When beta-bismuth ferrite is calculated with r2SCAN+U, the ratio of bulk to shear moduli (K/G) is 2.38, the speed of longitudinal sound waves is 5.71 km/s, the shear sound velocity is 2.96 km/s, the average sound speed v_avg is 3.32 km/s, the T_D is 431 K and the minimum lattice thermal conductivity is 1.2 W m⁻¹ K⁻¹.
When trigonal NpInCsBr6 in No. 149 is calculated with r2SCAN+U, the principal EFG component V_zz at the Cs site is 0.088 ×10²¹ V/m², the Cs quadrupolar asymmetry parameter η_Q is 0.00, the magnitude of the Cs quadrupole coupling constant is 0.0073 MHz, the highest-frequency Cs NQR line is 0.0016 MHz, the principal EFG component V_zz at the In site is 1.59 ×10²¹ V/m² and the In quadrupolar asymmetry parameter η_Q is 0.00.